formula	space group	case	theory	remark	result	measured
Si4Se5S	C2/m	-	DFT-PBEsol	-	density of states within about 0.2 eV of the Fermi level 0.258 states/eV per atom	-
monoclinic Ga₂AgCuMn₄	Pm	-	vdW-DF2	-	density of states within about 0.2 eV of the Fermi level 0.612 states/eV per atom	-
Ta2WMoN4	P3m1	at 4 GPa	DFT (LDA)	-	density of states within about 0.2 eV of the Fermi level 0.289 states/eV per atom	-
orthorhombic InNi₂	Cmcm	uniaxial strain ε = +1.5% along [100]	MS2	-	density of states within about 0.2 eV of the Fermi level 0.751 states/eV per atom	-
tetragonal GaPd₅Zr	P4/mmm	uniaxial strain ε = +1% along [001]	r²SCAN+SOC	-	density of states within about 0.2 eV of the Fermi level 0.165 states/eV per atom; energy relative to the unstrained cell 0.590 meV/atom; uniaxial stress, positive in tension 1.105 GPa	-
cubic MoHfSr₂O₆	Fm-3m	-	PBEsol+SOC	-	density of states within about 0.2 eV of the Fermi level 0.419 states/eV per atom	-
Nb5MoPt4	P4/mmm	-	vdW-DF3-opt2	-	density of states within about 0.2 eV of the Fermi level 1.040 states/eV per atom	-
tetragonal W₅Ta₄Cu	P4/mmm	-	LDA (VWN)	-	density of states within about 0.2 eV of the Fermi level 0.572 states/eV per atom	-
tetragonal Al₂Co₅Fe	I4/mmm	-	DFT-r2SCAN	-	density of states within about 0.2 eV of the Fermi level 0.425 states/eV per atom; spin polarisation near the Fermi level -27.91 %; largest spin moment on one atom 3.031 μB	-
TaNb3C2N2	P3m1	-	DFT (LDA)	-	density of states within about 0.2 eV of the Fermi level 0.514 states/eV per atom	-
Pt5Si	P-62m	-	DFT-PBEsol	-	density of states within about 0.2 eV of the Fermi level 0.904 states/eV per atom	-
rhombohedral Pd₃RuGeSi₃	R3	lattice parameters set to RuCo₃GeSi₃ values	DFT-r2SCAN	-	density of states within about 0.2 eV of the Fermi level 0.284 states/eV per atom	-
monoclinic FeHf₅	C2/m	uniaxial strain ε = +1% along [001]	DFT-PBEsol	-	density of states within about 0.2 eV of the Fermi level 1.070 states/eV per atom; energy relative to the unstrained cell 0.583 meV/atom; uniaxial stress, positive in tension 1.044 GPa	-
FePt4Ni4	I4/mmm	-	SOGGA	-	density of states within about 0.2 eV of the Fermi level 0.955 states/eV per atom; spin polarisation near the Fermi level -26.85 %; largest spin moment on one atom 2.974 μB	-
monoclinic Ga₂In₂Se₃Te₃	P2/m	-	optB88-vdW	-	density of states within about 0.2 eV of the Fermi level 0.421 states/eV per atom	-
Zr₂GeC MAX phase	P6₃/mmc	-	AM05	-	density of states within about 0.2 eV of the Fermi level 0.347 states/eV per atom	-
1T-TaSe2	P-3m1	-	vdW-DF-C09	-	density of states within about 0.2 eV of the Fermi level 0.505 states/eV per atom; mean Fermi velocity 5.387 10⁵ m/s	-
tetragonal FeGeAl	I4mm	-	DFT-HSE06	-	density of states within about 0.2 eV of the Fermi level 0.131 states/eV per atom; spin polarisation near the Fermi level 98.79 %; largest spin moment on one atom 1.529 μB	-
hexagonal Lu	P6₃/mmc	-	DFT-r2SCAN	-	density of states within about 0.2 eV of the Fermi level 1.646 states/eV per atom; mean Fermi velocity 3.036 10⁵ m/s	-
hexagonal In₂AuIrMg₄	P-6m2	-	vdW-DF-cx	-	density of states within about 0.2 eV of the Fermi level 0.368 states/eV per atom	-
L12 Pt₃Co	-	-	LDA+SOC	-	density of states within about 0.2 eV of the Fermi level 1.416 states/eV per atom; largest spin moment on one atom 1.724 μB; largest orbital moment on one atom, in size 0.056 μB	ordered moment = 1.64 μB (Cu3Au type, for Co, atomically ordered)
AgCu2In5	Cm	-1.6% biaxial strain in the (001) plane	HSE12	doubtful: the k-mesh, or the interpolation on it, may be too coarse	density of states within about 0.2 eV of the Fermi level 0.268 states/eV per atom	-
A15 V3Pb	Pm-3n	-	rSCAN	-	density of states within about 0.2 eV of the Fermi level 1.298 states/eV per atom	-
PdNi3	I4/mmm	-	PBEsol+SOC	-	density of states within about 0.2 eV of the Fermi level 1.681 states/eV per atom; largest spin moment on one atom 0.721 μB; largest orbital moment on one atom, in size 0.060 μB	-
cubic AuMgSb	F-43m	-	GW (G0W0@PBEsol)	-	density of states within about 0.2 eV of the Fermi level 0.164 states/eV per atom; mean Fermi velocity 6.882 10⁵ m/s	-
trigonal MnNi₂	P-3m1	-	DFT-HSE06	not the ground state	density of states within about 0.2 eV of the Fermi level 0.383 states/eV per atom; spin polarisation near the Fermi level -41.57 %; largest spin moment on one atom 3.822 μB	-
Ag2IrBr6	Fm-3m	-	HSE12s	-	density of states within about 0.2 eV of the Fermi level 0.765 states/eV per atom	-
tetragonal Al₂CuPt₂CoTi₂	P-4m2	-	DFT (LDA)	not the ground state	density of states within about 0.2 eV of the Fermi level 0.720 states/eV per atom; spin polarisation near the Fermi level -17.77 %; largest spin moment on one atom 1.067 μB	-
monoclinic Ag₂AuTe₂	C2/m	under biaxial strain of +1.2% in the (010) plane	DFT-HSE06	-	density of states within about 0.2 eV of the Fermi level 0.130 states/eV per atom	-
La4InGaN2	P-6m2	on the lattice of Sc4InGaN2	DFT (LDA)	-	density of states within about 0.2 eV of the Fermi level 0.737 states/eV per atom	-
trigonal Ag₃Co₆Ru	P3m1	-	DFT-HSE06	-	density of states within about 0.2 eV of the Fermi level 0.317 states/eV per atom; spin polarisation near the Fermi level -26.11 %; largest spin moment on one atom 2.346 μB	-
La2TiZnAs2O2	P-4m2	on the lattice of La2TiZnSb2O2	DFT-HSE06	-	density of states within about 0.2 eV of the Fermi level 0.411 states/eV per atom	-